Computed values

formula; space group; system; functional; remark; result
BaPtGaSn₂; I4mm, tetragonal; -; PET-OMat-S (machine-learned potential); -; incompressibility 58 GPa
ordered Cd₀.₅Mg₀.₅S₀.₅Te₀.₅; Pmm2, orthorhombic; biaxially strained by -2.25% in the (100) plane; PBEsol; doubtful: it relaxed to a cell whose proportions differ from the given one's by over 8%; static dielectric constant 9
Hf2PdAl3; R-3m; -; rev-vdW-DF2; -; "DOS near EF (about ±0.2 eV) 0.824 states/eV per atom; isotropic shear modulus μ (Hill approximation) 82.44 GPa; E_Hill 205.4 GPa; elastic tensor component C11 240.1 GPa; elastic tensor component C12 67.83 GPa; elastic tensor component C13 83.37 GPa"
TlIn₃Br₄; Cmmm, orthorhombic; -; r2SCAN; doubtful; electron effective mass 0.29 m_e
Ti₂ZnSn; I4/mmm, tetragonal; -; mBEEF; -; "DOS near EF (about ±0.2 eV) 0.673 states/eV per atom; mean carrier speed at the Fermi energy 3.805 10⁵ m/s"
Hf₂C; P3̄m1, trigonal; -; PET-MAD-S 1.6 (machine-learned potential); -; volume 16 Å³/atom
TiNbVW; F4̄3m, cubic; (001) biaxial strain, ε∥ = +1.5%, ε⊥ = 0; vdW-DF3-opt2; -; wavenumber of the lowest-lying optical phonon at the Brillouin zone centre (negative if imaginary) 152.0 cm-1
AgZr₃; P6̄m2, hexagonal; -; LDA; -; "DOS near EF (about ±0.2 eV) 1.022 states/eV per atom; mean carrier speed at the Fermi energy 3.368 10⁵ m/s"
TiWCoCu; Pmmm, orthorhombic; +2% strain applied along the [001] axis; PBEsol; -; wavenumber of the lowest-lying optical phonon at the Brillouin zone centre (negative if imaginary) 135.7 cm-1
ordered Cd₀.₂₅Zn₀.₇₅S; Amm2, orthorhombic; -; PBEsol; -; formation energy from the elements -0.8 eV/atom
ordered In₀.₄Ga₀.₂Al₀.₄N; I4̄m2, tetragonal; -; PBEsol; -; computed electronic band gap 1.0 eV
Ga₂AlBAs₄; P3m1, trigonal; -; HSE06; -; "aggregate shear-wave velocity VS 3.283 km/s; Debye temperature ΘD from the average sound velocity 395.5 K"
Ca₄N₂HI; R3̄m, rhombohedral; -; r2SCAN; -; volume 19 Å³/atom
TaTiMn; Imma, orthorhombic; -; r2SCAN; -; wavenumber of the lowest-lying optical phonon at the Brillouin zone centre (negative if imaginary) 113.0 cm-1
OsNO₂F₆; Cmmm, orthorhombic; at 6 gigapascals; optB88-vdW; -; net magnetization 0.3 μ_B/atom
LaSn2Sb; P4/mmm; -; HSE12s; -; DOS near EF (about ±0.2 eV) 0.497 states/eV per atom